First-principles data

[rev-vdW-DF2] CCCO adsorbed on Rh(100): nearest-neighbour C_ads–Rh_surf distance = 1.96 Å, maximum C-C bond length within the adsorbate = 1.43 Å, C–O bond length in the adsorbate = 1.19 Å